{"compound": "Rb₂AuBi", "space_group": "Cmcm", "system": "on the lattice of Rb2AgBi", "method": "r²SCAN", "calculated energy band gap [eV]": 1.15}
{"compound": "Rb₂CdF₄", "space_group": "I4/mmm", "method": "HSE06", "remark": "without LO-TO splitting", "highest Γ-point phonon frequency [cm-1]": 395}